Simulation summary

InAl2N3 (space group No. 156), substitutional Hg impurity at the Al site (site 1 of 4), 1 in 12
functional: PBEsol
remark: doubtful: the moment doesn't fit the electron count, so bands are partly filled on this k-mesh
calculated maximum gap around the Fermi energy: 0.719 eV
calculated occupied-unoccupied gap: 0.000 eV